Calculated properties

When hexagonal ordered Sc₂CS₀.₅Se₀.₅ (P6̄m2, #187) is calculated with r2SCAN meta-GGA, the energy of formation is -1.52 eV/atom.
We ran DFT (PBEsol) on tetragonal Mn₂FeGe (P4/mmm, #123) and found that its energy of formation is -0.12 eV/atom.